Calculated properties

Crystal	Space group	Theory	Formation energy per atom [eV atom⁻¹]
MoRh2Cu	P2/m	r2SCAN meta-GGA	-0.2
SrCaSc2O5	C2/m	r2SCAN meta-GGA	-3.5